## NiWO4 (P2/c)
RPBE results
highest Γ phonon frequency (with NAC): 812 1/cm

## Nb3Br8 (R-3m)
RPBE results
remark: it relaxed far from the starting structure
highest Γ phonon frequency (with NAC): 287 1/cm

## aluminum antimonide
PBE results
highest Γ phonon frequency (with NAC): 321 1/cm
LO phonon frequency at Γ: 321 1/cm
measured: zone-centre LO phonon 345 cm⁻¹ (zincblende, 298 K)

## rock salt lead telluride
RPBE results
highest Γ phonon frequency (with NAC): 105 1/cm
LO phonon frequency at Γ: 105 1/cm
measured: zone-centre LO phonon 114 cm⁻¹ (unscreened LO frequency)

## orthorhombic yttrium orthoferrite
HSEsol results
highest Γ phonon frequency (with NAC): 682 1/cm

## ErPO4 (I41/amd)
PBEsol, harmonic, on the crystal relaxed again in that results
highest Γ phonon frequency (with NAC): 1167 1/cm

## AgAuTe4 (P2/c)
vdW-DF2 results
remark: the same as without the splitting, since it is a metal in vdW-DF2
highest Γ phonon frequency (with NAC): 139 1/cm

## Ti<sub>2</sub>InC MAX phase
r²SCAN+D4 results
remark: the same as without the splitting, since it is a metal in r²SCAN+D4
highest Γ phonon frequency (with NAC): 637 1/cm

## Nb<sub>2</sub>CAs MAX phase (P6<sub>3</sub>/mmc)
r²SCAN, harmonic results
remark: the same as without the splitting, since it is a metal in r²SCAN
highest Γ phonon frequency (with NAC): 597 1/cm